Simulation summary

Compound; Space group; Theory; Result
C13H12BrN3O4; Cc, No. 9; r2SCAN+rVV10; effective electron mass in the c direction 14 m0
K6Fe2O5; Cm, No. 8; r2SCAN meta-GGA; "TN 48 K; magnetic transition temperature (MFA) 379 K; paramagnetic Curie–Weiss temperature -372 K; bandwidth of the spin-wave dispersion 29 meV; max. magnon speed 12 km/s; lowest magnon velocity 3.6 km/s"